W₂FePd (space group P4/mmm) by r2SCAN → density 15.41 g/cm³, energy above competing phases 238 meV/atom, cohesive energy 6.00 eV/atom, states at Fermi level 0.69 per eV per atom
CoPd₃Ge₂ (space group P6̄2m) by r2SCAN → shear modulus 46 GPa, Young's modulus 127 GPa
ScAlCO (space group R3̄m) by HSE06 → calculated least direct gap 2.42 eV
GeSi₂Te₅ (space group Pc) by r²SCAN+rVV10 → energy of formation -0.1 eV per atom
Li₃Mg₂OsO₆ (space group Fddd) by HSE06 → calculated least direct gap 2.88 eV, density 5.46 g/cm³, energy above competing phases -20 meV/atom
Ca₂MoO₅ (space group P2₁/c), no spin by r2SCAN → density 3.71 g/cm³, cohesive energy 5.86 eV/atom
Cu3InAlBi3 (space group P3m1) by r²SCAN+rVV10 → volume 22 Å³ per atom
SrY₂ZnO₅ (space group P2₁/c) by r2SCAN → volume 13 Å³ per atom
LiVP₂O₇ (space group C2) by r²SCAN+U → volume 11 Å³ per atom
marcasite-type RuP₂ by r²SCAN+rVV10 → density 6.23 g/cm³, cohesive energy 5.30 eV/atom [experiment: density = 6.256 g/cm³ (loellingite, 298 K)]
ScAsO₄ (space group P2/c) by r2SCAN → volume 10 Å³ per atom
ZnGa₂S₄ (space group Imma), (010)-oriented surface by r2SCAN (remark: perhaps lowered by a distortion) → surface energy 0.1 J/m²